DFT results

amorphous Sb17As11Se61S11 by r2SCAN+rVV10 (remark: a learned potential made the glass; this method failed its lab check; its conductivities tend to be low) => Allen-Feldman thermal conductivity (100 K) 0.137 W/(m K), Allen-Feldman thermal conductivity (150 K) 0.144 W/(m K), Allen-Feldman thermal conductivity (200 K) 0.147 W/(m K), Allen-Feldman thermal conductivity (250 K) 0.149 W/(m K), Allen-Feldman thermal conductivity (400 K) 0.150 W/(m K), Allen-Feldman thermal conductivity (500 K) 0.151 W/(m K)
Fe–Co–B metallic glass (52 at.% Fe, 34 at.% Co and 14 at.% B) by DFT-r2SCAN (remark: a learned potential made the glass; this method failed its lab check) => vibrational thermal conductivity at 300 K 0.98 W/(m K)
a-Sb–Se (11 at.% Sb and 89 at.% Se) by r2SCAN+rVV10 (remark: a learned potential made the glass; this method failed its lab check; its conductivities tend to be low) => Allen-Feldman thermal conductivity (600 K) 0.131 W/(m K)
amorphous In53Ga21Zn16Sn10 oxide by r2SCAN+rVV10 (remark: a learned potential made the glass) => mean Born charge (Ga) 2.96 e, mean Born charge (In) 3.25 e, mean Born charge (O) -2.11 e, mean Born charge (Sn) 3.96 e, mean Born charge (Zn) 2.16 e
amorphous zinc indium magnesium oxide (In/(Zn+In+Mg) = 0.13, Mg/(Zn+In+Mg) = 0.08) by r2SCAN+rVV10 (remark: a learned potential made the glass) => harmonic heat capacity (500 K) 0.552 J/(g K), harmonic heat capacity (600 K) 0.566 J/(g K)
a-GaGeSiOx (Ga:Ge:Si = 52:28:20) by r2SCAN+rVV10 (remark: a learned potential made the glass; this method failed its lab check; its conductivities tend to be low) => Allen-Feldman thermal conductivity (100 K) 0.395 W/(m K), Allen-Feldman thermal conductivity (150 K) 0.512 W/(m K), Allen-Feldman thermal conductivity (200 K) 0.586 W/(m K), Allen-Feldman thermal conductivity (250 K) 0.636 W/(m K), Allen-Feldman thermal conductivity (400 K) 0.719 W/(m K), Allen-Feldman thermal conductivity (500 K) 0.745 W/(m K)
a-Ge–Se (37 at.% Ge and 63 at.% Se) by r2SCAN+rVV10 (remark: a learned potential made the glass; this method failed its lab check; its conductivities tend to be low) => Allen-Feldman thermal conductivity (100 K) 0.146 W/(m K), Allen-Feldman thermal conductivity (150 K) 0.157 W/(m K), Allen-Feldman thermal conductivity (200 K) 0.163 W/(m K), Allen-Feldman thermal conductivity (250 K) 0.166 W/(m K), Allen-Feldman thermal conductivity (400 K) 0.169 W/(m K), Allen-Feldman thermal conductivity (500 K) 0.170 W/(m K)
a-SiKBOx (Si:K:B = 61:28:11) by r2SCAN with HSE06's shift (remark: a learned potential made the glass) => calculated Tauc gap 6.382 eV, refractive index at 633 nm 1.473